Computed values

r2SCAN+U gives NiPt2F8 (C2/m) a hole eff. mass (b direction) of 4.3 m_0, a hole effective mass m_h* at 2° from the (100) normal of 4.5 m_0 and a hole effective mass at 2° from the c axis of 19 m_0.